With DFT-r2SCAN, we obtain for ordered Mg<sub>0.4</sub>Zn<sub>0.6</sub>Se (I4/mmm, #139) a density of 5.450 g/cm³, a mean distance to the nearest neighbour of 2.659 Å, a lattice constant a of 3.805 Å, a lattice constant c of 26.92 Å and a mean distance from the Se site to its 6 nearest neighbours of 2.691 Å.

Calculations on gallium orthoniobate (GaNbO<sub>4</sub>) (Cmcm, #63) with DFT-r2SCAN yield a density of 5.011 g/cm³, a mean distance to the nearest neighbour of 1.860 Å, a lattice constant a of 5.753 Å, a lattice constant b of 8.636 Å, a lattice constant c of 6.046 Å and a mean distance from the Nb site to its 4 nearest neighbours of 1.858 Å.

Calculations on SrMgAsH (P3m1, #156) with DFT-r2SCAN yield a density of 3.832 g/cm³, a mean distance to the nearest neighbour of 2.245 Å, a lattice constant a of 4.387 Å, a lattice constant c of 4.883 Å and a mean distance from the Mg site to its first shell of neighbours of 1.924 Å.

With DFT-r2SCAN, we obtain for magnesium methanide (Mg<sub>2</sub>C) (Fm-3m, #225) (+1.5% biaxial strain in the (110) plane) a density of 2.466 g/cm³, a mean distance to the nearest neighbour of 2.349 Å, a shortest distance from Mg to its first shell of neighbours of 2.349 Å, a longest distance from Mg to its first shell of neighbours of 2.385 Å and a strain normal to the (110) plane of -0.596 %. Measurements on unstrained Mg2C (cubic, Fm-3m) find a density of 2.503 g/cm³.